With hybrid DFT (HSE06), we obtain for Sc2TiGeO7 in Cm a calculated band gap E_g of 5.96 eV.
Calculations on Cu4P in I4/m with HSE12 yield a calculated band gap E_g of 0.00 eV.
Calculations on Ga2Zn3O6 in R3m with RS-DDH yield a calculated band gap E_g of 3.45 eV.
With hybrid DFT (HSE06), we obtain for Cs2SrPb2Se4 in C2/m (-1.5% biaxial strain in the (001) plane) a calculated band gap E_g of 1.68 eV.
With WC, we obtain for V2Fe in P-3m1 (at 2.5 GPa) a calculated band gap E_g of 0.00 eV.
With hybrid DFT (HSE06), we obtain for CoWP2 in P63/mmc a calculated band gap E_g of 0.00 eV.
With hybrid DFT (HSE06), we obtain for AlInPAs in P-4m2 a calculated band gap E_g of 1.81 eV.
Calculations on FeRu3Ga12 in Amm2 (+3.6% biaxial strain in the (001) plane) with hybrid DFT (HSE06) yield a calculated band gap E_g of 0.70 eV.
Calculations on AlSnTe3 in P-31m with hybrid DFT (HSE06) yield a calculated band gap E_g of 1.05 eV.
Calculations on Al5MoTi2 in Pmm2 with DFT (r2SCAN) yield a calculated band gap E_g of 0.00 eV.
Calculations on VMoS2Se2 in P3m1 (at 3 GPa) with optB86b-vdW yield a calculated band gap E_g of 0.00 eV.
Calculations on AlGaLi2O4 in I-4 with HSEsol yield a calculated band gap E_g of 6.06 eV.
Calculations on PdCo2FeN in P4/mmm (+1.12% shear strain between [110] and [001]) with optB86b-vdW yield a calculated band gap E_g of 0.00 eV.
Calculations on IrKRb2Cl6 in I4/m with DFT (LDA) yield a calculated band gap E_g of 1.93 eV.
With DFT (r2SCAN), we obtain for Cu3Ti5 in P-4m2 a calculated band gap E_g of 0.00 eV.
With HSEsol, we obtain for Cu2ScYO2Te2 in P4mm (on the lattice of YScCu2O2Se2) a calculated band gap E_g of 1.57 eV.